DFT results

Calculations on nitrogen replacing carbon (NC) (site 2 of 2) in 4H-carborundum (1 in 16) with GGA-PBEsol yield a unit-cell edge length a of 3.073 angstrom, a c of 10.05 angstrom, an average of the 4 shortest interatomic distances from the doping site of 1.917 angstrom and a change in average atomic volume of -0.526 %.
Calculations on a sheet of ZrSn3S8 (P2/m) (1 layer) with PBE+D3(BJ) yield a computed electronic band gap of 0.75 eV.
Calculations on neutral interstitial carbon (C_i) in TiSiC2 (P63mc) (32-atom cell) with GGA-PBEsol yield a computed widest band gap in the vicinity of the Fermi level of 0.409 eV and a computed energy separation between the highest filled and lowest empty states of 0.409 eV.
With GGA-PBEsol, we obtain for selenium replacing iodine (SeI) in ordered RbBr0.5I0.5 (P4/mmm) (1 in 8) a total magnetic moment per cell of 1 μ_B and a max. atomic spin moment m_s of 0.341 μ_B.